Computed values

Crystal; Symmetry; Case; Functional; Remark; Surface formation energy [J/m2]
AlV4C2P(11-20) surface; P-6m2; 7.4 Å film; DFT (LDA); doubtful: it includes the strain energy of another functional's geometry; 3.18
Rb2PdBr4Cl2; I4/mmm; (101) surface, 17.6 Å film; DFT (r2SCAN); -; 0.10